{"compound": "Be₃C₃MgSi", "space_group": "R3m", "method": "r2SCAN", "density [g/cm^3]": 2.74, "cohesive energy per atom [eV atom⁻¹]": 5.18}